When Fe$_4$HfMnO$_8$ (No. 216) is calculated with PBE (remark: not the ground state), the net magnetization is 1.57 Bohr magnetons per atom.